Simulation summary

When a neutral Cu-on-Ga antisite in LaCu2Ga3 [P6/mmm] (36-atom cell) is calculated with PBEsol, the density of states within about 0.4 eV of the Fermi level is 0.328 states/eV per atom.